* triclinic Ti3NbIr [#2]: r2SCAN field gradient Vzz (Nb) -5.19 ×10²¹ V/m², field gradient's asymmetry (Nb) 0.56, quadrupole coupling size (Nb) 40.1 MHz, highest NQR line (Nb) 6.52 MHz